Cs4B5C25(100) [Amm2, orthorhombic] by r²SCAN → H2 adsorption energy ΔE_ads in the molecular state from r2SCAN -0.13 eV
HfCdBaTe4 [Ama2, orthorhombic] by r²SCAN+rVV10 → modulus of rigidity 13 GPa, Young modulus 34 GPa
Hf11Sc3C13 [P2/m, monoclinic], dilute limit of O doping by r²SCAN → ΔH_sol(O on C site) -7.25 eV, E_sol(O_C) at the solubility limit -0.40 eV, misfit volume of substitutional oxygen on the carbon sublattice -10.6 Å³
CrTa11Ge24 [C222, orthorhombic] by GGA-PBEsol → incompressibility 161 GPa
AlCo4Sc3 [I4/mmm, tetragonal] by r²SCAN → modulus of rigidity 70 GPa, Young modulus 173 GPa
Th2CsSb3 [P-3m1, trigonal] by r²SCAN+rVV10 → formation energy -0.95 eV/atom
BePt6Fe2(211) [Fm-3m, cubic] by r²SCAN (remark: perhaps lowered by a distortion) → γ_surf 1.29 J/m^2
Pd7BaClF15 [Pm, monoclinic] by r²SCAN0 → calculated E_gap 4.26 eV
KScS2 [R-3m] by r²SCAN+rVV10 → formation energy -2.06 eV/atom
MoNF [Pmma, orthorhombic] by r²SCAN → site magnetic moment (max.) 0.54 μ_B, magnetic polarization J 0.00 T, spin polarization ratio at the Fermi energy (absolute value) 0.00 %, energy gain of the FM state over the most stable alternative spin configuration -38 meV per magnetic atom
In11Sc3Rb12O26 [R3, rhombohedral] by r²SCAN → ρ 5.85 g/cm3, energy above the convex hull of competing phases 38 meV atom⁻¹, cohesive energy 4.30 eV/atom
Ag2CuPSe4 [I-4] by DD-r²SCANH with spin-orbit coupling → excess of the smallest direct bandgap over the fundamental bandgap at the DD-r2SCANH level 0.00 eV
CuZn2AlTe4 [I-42m] by HSE → calculated direct gap E_g^dir 2.19 eV
SbB3O6 [R32, rhombohedral] by HSE → volume per atom 14.3 Å³/atom
Mg2HfO4 [P4122] by r²SCAN+rVV10 → incompressibility 150 GPa
InLi3O3 [R-3c, rhombohedral] by r²SCAN+rVV10 → incompressibility 118 GPa
Ga2Rh3Ti(0001) [P-3m1, trigonal] by RPBE → RPBE-calculated adsorption energy E_ads for CO -0.90 eV
Cr3Al4Cd2Te12(01-12) [P-3m1, trigonal] by r²SCAN+rVV10 → γ_surf 0.52 J/m^2
Ta3Ti2CoO12 [Cmmm, orthorhombic] by r²SCAN → site magnetic moment (max.) 2.47 μ_B, magnetic polarization J 0.12 T, spin polarization ratio at the Fermi energy (absolute value) 96 %, energy gain of the FM state over the most stable alternative spin configuration 24 meV per magnetic atom
NbTi2N3 [P4/nmm, tetragonal] by r²SCAN → incompressibility 304 GPa
Ta8Ir8Sr15NaO48 [P1, triclinic] by r²SCAN → ρ 8.40 g/cm3, energy above the convex hull of competing phases 20 meV atom⁻¹
HfGa5MnY17O36(001) [Cm, monoclinic] by r²SCAN → γ_surf 1.43 J/m^2
TaOBr3(20-1) [C2/m, monoclinic] by r²SCAN+rVV10 → γ_surf 0.12 J/m^2
GeAs2Te4 [R3m, rhombohedral] by rev-vdW-DF2 → net magnetization 0.00 Bohr magnetons per atom